Calculated properties

With ωB97M-V//r2SCAN+rVV10, we obtain for the reaction SiCl3* → SiCl2* + Cl* (further dissociation; following Si2Cl6 → SiCl3* + SiCl3*; the grafted Si is bonded to one N of the surface; SiCl3 = trichlorosilyl) on bare (0001) surface of β-Si3N4 (1.50 nm² slab cell) (remark: not checked against measurements; other bonds change too; the starting surface has a lower form) a reverse reaction barrier of 3.51 eV.
Calculations on an O atom (bonded to 2 In, 1 Ga and 1 Zn; 2.76 Å from the defect) at an O vacancy (charge 0; the missing O was bonded to 2 In and 2 Zn; nearest metals In at 1.6 Å, Zn at 1.8 Å, In at 2.3 Å, Zn at 2.5 Å and Zn at 3.4 Å) in amorphous 2:1:3 indium-gallium-zinc oxide with HSE06 on r2SCAN geometries (remark: such values missed their lab check; a learned potential made the glass) yield a ¹⁷O NMR quadrupolar coupling parameter C_Q of -2.49 MHz.
Calculations on the reaction O-Ni(iPr-amd)* + N2H4 → O-Ni(NHNH2)* + HiPr-amd (co-reactant's ligand exchange; following O-H* + Ni(iPr-amd)2 → O-Ni(iPr-amd)* + HiPr-amd; the grafted Ni is bonded to one O and one OH of the surface; iPr-amd = N,N'-diisopropylacetamidinato) on α-cristobalite SiO2(101) with 4.9 single silanols per nm² (1.63 nm² cell) with r2SCAN+rVV10 (remark: the reference surface isn't in its lowest form; the reference surface relaxed to a lower form; the surface rearranged as it relaxed) yield a d(Ni-N) of the new bond, product of 1.77 angstrom.
Calculations on interstitial oxygen near the interface between amorphous Al2O3 and bixbyite In2O3(001) (0.0 Å into the amorphous Al2O3 from interface 2, bonded to 1 Al + 1 In + 1 O at charge +2, bonded to 4 In at charge -2) with HSE06 (remark: one site in one model; a metastable level; this method missed its lab check) yield an E(+1/0) − E_V in bixbyite In2O3 of 1.07 eV, a transition level below conduction band of bixbyite In2O3 (+1/0) of 1.53 eV, a (+1/0) charge transition level above the a-Al2O3 VBM of 0.60 eV and an energy from the +1/0 transition level up to the amorphous Al2O3 CBM of 4.84 eV.
Calculations on the aqueous conversion of [Fe(C6H6NO6)(H2O)2] (distorted octahedral, sextet, ligand bound by 1 amine N and 3 carboxyl O) to [Fe(C6H6NO6)(H2O)] (trigonal bipyramidal, sextet, ligand bound by 1 amine N and 3 carboxyl O) (balanced by liquid water; ligand, in any protonation state: nitrilotriacetate) with ωB97M-V/SMD//B3LYP-D4 with no outer waters (remark: not checked against measurements) yield a ΔG° at 25 °C of 15.9 kJ/mol.
Calculations on Sb_Ni in NiSi2 (Fm-3m) (chemical-potential range limited by precipitation of the pure elements or by vacancies forming spontaneously, without other compounds as competing phases) with r2SCAN (remark: not checked against measurements) yield a heat of solution of bulk antimony at the Ni-rich limit of 5.44 eV and a heat of solution of bulk antimony at the Si-rich limit of 5.10 eV.
Calculations on an O atom (bonded to 1 In, 2 Ga and 1 Zn; 2.51 Å from the defect) at an O vacancy holding one H (charge +1; as H on metal; the missing O was bonded to 2 In, 1 Ga and 1 Zn; nearest metals Ga at 1.8 Å, Zn at 2.1 Å, In at 2.2 Å, In at 2.5 Å and In at 3.4 Å) in amorphous In-Ga-Zn oxide (In:Ga:Zn = 3:2:1) with r2SCAN (remark: such values missed their lab check; a learned potential made the glass; the sign means little, as η is near 1) yield a ¹⁷O NMR quadrupolar coupling parameter C_Q of 1.77 MHz and a quadrupolar asymmetry parameter η_Q of 0.97.
Calculations on the band of the bend of CH bonded to two C and two Mo (mixed with the C-C stretch of CH bonded to two C and two Mo; the 3rd highest in wavenumber of 7 such; 2 modes per cell) at the reacting site before the step C5H5* + H* → CpH (earlier: CpH dissociates at a bond to H) on bare Mo(110) (1.1 nm² cell) with r2SCAN+rVV10 (remark: such values missed their lab check in r2SCAN+rVV10) yield a harmonic vibrational frequency (intensity-weighted average) of 1231 cm-1 and a harmonic wavenumber ν̃ of the deuterated analogue (D instead of H) of 1070 cm-1.
Calculations on vapor-phase SiF2 insertion into a bond of Ti(CH3)Cl3 producing Ti(SiF2CH3)Cl3 with ωB97M-V//ωB97X-D3(BJ) yield an Eckart κ(T) for the highest transition state at T = 100 °C of 1, an Eckart κ(T) for the highest transition state at T = 200 °C of 1, an Eckart κ(T) for the highest transition state at T = 300 °C of 1 and an Eckart κ(T) for the highest transition state at T = 400 °C of 1.
With HSE06, we obtain for Ta_i in GaAs (lowest formation energy configuration for each q) a Fermi level above E_V at which the stable charge state changes between +1 and 0, for a hydrostatic volume change of -1.5% of 1.280 eV, a defect level (+1/0) above E_v with -2% biaxial strain in the (001) plane, in the energetically preferred orientation of 1.209 eV and a (+1/0) charge transition level above the VBM at -1% strain under uniaxial stress along [110], most favorable defect orientation of 1.222 eV.
Calculations on the aqueous Ge(OH)-OGeOH + HCl reaction (Ge–O cleavage, GeO cluster model) (1 M pre-complexed etchant, +3 explicit H2O, associative route) with ωB97M-V/C-PCM//B3LYP-D4 (remark: this method missed its lab check; the change with temperature is unreliable) yield a per-bond log10 TST rate (rate in s⁻¹) for 1 M preassociated etchant at T = 80 °C of 8.4.
Calculations on an ordered monolayer of the phosphonic acid C11H26NO3P (R-PO(OH)2 → RPO3H* + H*, R = 11-aminoundecyl, H* on a surface anion) on clean alpha-Al2O3 (0001) with rev-vdW-DF2 (remark: this kind of calculation missed its lab check; at one density or more, protons moved, so the layer isn't quite the equation's product; at one density or more, includes a rearrangement of the surface) yield a packing density with the lowest energy per molecule among 2.56, 3.41 and 5.11 of 2.56 molecules/nm².
Calculations on a La_Zr-Ti_Hf pair in ordered Hf0.5Zr0.5O2 (Pc) (polar orthorhombic phase, Hf and Zr in alternate (001) planes, charge -2, spin 1/2, about C1 symmetry, nucleus: Zr with 7 O at 2.05 to 2.26 Å, 3.47 Å from the atom with the most spin) with HSE06 (remark: hardly checked against measurements for such a metal; the isotropic part is numerically unsure by about 3 MHz; the isotropic part lacks core polarization) yield a ⁹¹Zr Fermi contact term A_iso of -2.73 MHz.
With optB88-vdW//rev-vdW-DF2, we obtain for the surface reaction SiHBr2(a) → SiBr2(a) + H(a) on the Si termination of hexagonal MoSi2(10-11) (remark: not checked against measurements; the surface itself rearranges; a bond is so stretched that an adsorbate may be little more than its pieces) a ΔE_rxn (species adsorbed separately) of -0.51 eV.
Calculations on B_O in MgO (q = +3, off-site relaxation to a geometry resembling B_i + neighboring vacancy) with PBEsol (partly with r2SCAN force constants) + T-matrix (remark: not checked against measurements; the defect's scattering is probably a little low; a charged defect's resonance can depend on the cell's size) yield a frequency of the lowest phonon-scattering resonance, sharp or broad, determined from scattering phase shifts of 4.7 THz.
Calculations on the band of the O-H stretch of hydrogen-bonded OH bonded to two Hf (one mode per cell) at the reacting site before the step O-H* + HfCl4 → O-HfCl3* + HCl on amorphous HfO2 with 6.7 OH/nm² (lateral cell size 1.2 nm²) with PBEsol (remark: one small patch, and a learned potential made the glass) yield an average length of the bonds undergoing the stretching vibration of 0.994 angstrom.
With r2SCAN on HSE06 geometries, we obtain for Zr on Al's site next to Zr on Al's site in wurtzite AlN (P63mc) (charge -1, spin 1/2, about Cs symmetry, nucleus: N with 3 Al at 1.83 to 1.87 Å and 1 Zr at 2.12 Å, 2.12 Å from the atom with the most spin, mean of 2 alike) a ¹⁴N nuclear quadrupole coupling constant of -0.88 MHz and a Voronoi atomic spin population ρ of 0.038 electrons.
With harmonic transition-state theory on RPBE//rev-vdW-DF2, we obtain for the SiH3Cl* → SiH2Cl* + H* step on RhSi(011) with Si termination, MnP prototype, axes b < a < c, and 8.8 Cl per nm² preadsorbed (simulation cell of 1.58 nm² in the surface plane) (remark: the reactant is unbound in this method, so this means little) a log10(k_f/s⁻¹) at 200 °C of -4.6, a log10(k_f/s⁻¹) at 300 °C of -1.9 and a log10(k_f/s⁻¹) at 400 °C of 0.0.
Calculations on Pt_Si in zircon (ZrSiO4) with r2SCAN (remark: this charge state isn't settled) yield a Q_Bader(Pt), q = +2 of 1.91 e.
With PBE0-D3(BJ) on r2SCAN+rVV10 geometries, we obtain for the reaction Si-O + NH3 → Si-NH2 + H-O of one molecule with one Si-O bond in CaMgSi2O6 glass (at one 1.62 Å bond picked for a low transition state, with the attacked Si bonded to 4 O, and the leaving O to 1 Si, 2 Mg and 1 Ca at angles of 77°, 96° and 147° to the bond) (remark: barely checked against measurements; a learned potential made the glass; other bonds change too; probably about 0.2 eV too low, to judge by coupled cluster on molecules; the search is unsure in glasses with a metal; the highest of 3 saddles; the attacked bond doesn't fully break) an E(TS) − E(free molecule) − E(empty glass) of 1.04 eV.
Calculations on an O atom (bonded to 1 Ga and 2 Zn; 3.46 Å from the defect) at an O vacancy holding one H (charge +1; as H on metal; the missing O was bonded to 2 Ga and 2 Zn; nearest metals Ga at 1.8 Å, Ga at 2.1 Å, Zn at 2.4 Å, Zn at 2.4 Å and Zn at 3.5 Å) in Ga-Zn-O in the amorphous phase (Ga:Zn at. ratio 1:1) with LAK on r2SCAN geometries (remark: such values missed their lab check; a learned potential made the glass) yield a ¹⁷O NMR quadrupolar coupling parameter C_Q of 4.75 MHz.
Calculations on the transition state for the gas-phase protolysis reaction Ta(NH2)I4 + NH3 → Ta(NH2)2I3 + HI (step 2 of 2 on the singlet surface) with ωB97X-D3(BJ) yield a H-I bond distance (bond that forms during the reaction) of 1.78 angstrom and a bond order (Mayer) of the H–I bond formed on going from reactants to products of 0.72.
With PBEsol, we obtain for wurtzite GaN with Mg on 12.5% of the cation sites and Sn on 12.5% of the cation sites (stress-free, one quasi-random Ga36Mg6Sn6N48 cell) (remark: not checked against measurements) an electromechanical coupling factor kt² of 2.9 %.
With optB86b-vdW on r2SCAN geometries, we obtain for Os_i in Ta2AlC (P63/mmc) (remark: not checked against measurements) a solution energy of Os relative to bulk Os of 1.69 eV.
With r2SCAN, we obtain for P bound to a monovacancy in Al (Fm-3m) (equilibrated vacancies, P_P2 = 1 bar, provided no compound phase forms) (remark: not checked against measurements; beyond the dilute limit, so only a formal value) a base-10 logarithm of the solid solubility of phosphorus at 100 °C in atoms per matrix atom of 0.4, a base-10 logarithm of the solid solubility of phosphorus at 400 °C in atoms per matrix atom of -1.0 and a base-10 logarithm of the solid solubility of phosphorus at 800 °C in atoms per matrix atom of -1.6.
With PBEsol, we obtain for Ca_C in 4H-SiC (4H phase, off-center Ca_C(h) in the +2 charge state) (remark: rough, as its electronic state depends on the k-points) a d(Ca–Si) for the 3rd closest Si neighboring Ca or its starting site of 2.65 angstrom, a Ca–Si bond-stretching force constant (3rd closest Si atom among the neighbours of Ca and of its original site) of 6.5 eV/Å², a d(Ca–Si) for the 4th closest Si atom among the neighbours of Ca and of its initial site of 2.77 angstrom and a longitudinal spring constant between calcium and its 4th nearest silicon atom among the neighbors of its relaxed and initial positions of 5.1 eV/Å².
With LAK on r2SCAN geometries, we obtain for an O atom (bonded to 1 Ga and 3 Zn; 3.83 Å from the defect) at interstitial H (charge -1; as a hydroxyl; nearest metals Ga at 2.4 Å, Zn at 2.4 Å, Zn at 2.8 Å, Zn at 3.0 Å and Zn at 3.1 Å) in amorphous Ga-Zn oxide (Ga:Zn = 1:5) (remark: such values missed their lab check; a learned potential made the glass; metals trap two of the electrons, and in HSE06 such forms are almost never as stable as charge +1; includes a lasting rearrangement of the glass; the sign means little, as η is near 1) a ¹⁷O NMR quadrupolar coupling parameter C_Q of 3.26 MHz.
Calculations on ZnEt2 adsorbed on fluorinated monoclinic ZrO2(001), with 7.5 bridging F per nm² (coverage 0.93 per nm², intact) with rev-vdW-DF2//r2SCAN+rVV10 (remark: not checked against measurements) yield an adsorbate binding energy E_b (more negative = stronger binding) of -0.84 eV.
With LAK on r2SCAN geometries, we obtain for a Ga atom (neighbours O at 1.79, 1.83, 1.86 and 2.02 Å; nearest metal Ga at 2.82 Å; 2.17 Å from the defect) at an O vacancy (charge +1; the missing O was bonded to 3 Ga; nearest metals Ga at 1.9 Å, Ga at 2.2 Å, Ga at 3.1 Å, Ga at 3.1 Å and Ga at 3.2 Å) in Ga2O3 in the amorphous phase (remark: a learned potential made the glass; this form is never the stable one in HSE06) a site-projected s spin magnetisation (PAW sphere) of 0.004 electrons, a p-electron spin moment of the atom within its PAW sphere of 0.007 electrons and a net spin of d character in the atom's projector augmented-wave sphere of 0.002 electrons.
With ωB97M-V/SMD//B3LYP-D4, we obtain for the first transition state in the aqueous cleavage of the Zn-O bond of Zn(OH)(H2O)2-OGa(OH)2(H2O) (a cluster model of an oxide of In, Ga, Zn or Sn, such as IGZO or ITO) by HF2⁻ (3 further explicit waters, etchant at 1 mol/L, a path on which the metal first binds the new group; at this point: Zn-F forms) a Zn(central)–O(leaving) Wiberg index of 0.14.
Calculations on B at the Σ19 (331)[1-10] symmetric-tilt GB of fcc Cu (interstitial segregant, 0.9 atoms/nm² of boundary) with LAK + Landauer transport (remark: the same calculation in r2SCAN missed its lab check on pure metals' clean boundaries; may not be converged) yield a segregation-induced change in GB specific resistance of 0.004 fΩ m², an ASR (area-specific resistance) of 0.268 fΩ m², a 1 − T̄ (T̄ = mean electron transmission probability) of 23.6 % and an area-normalised Landauer conductance, G/A of 0.8815 ×10¹⁵ S/m².
Calculations on the reaction SiH2SiH2* → 2 SiH2* on Sc/Si-terminated ScSi(010) (axes c < a < b) with harmonic transition-state theory on rev-vdW-DF2 (remark: this method missed its lab check on barriers) yield a log10(k_f/s⁻¹) at 200 °C of 6.1, a log10(k_f/s⁻¹) at 300 °C of 7.3, a log10(k_f/s⁻¹) at 400 °C of 8.1 and a base-10 logarithm of the per-site reverse rate constant in s⁻¹ at 300 °C and unit coverages of 6.7.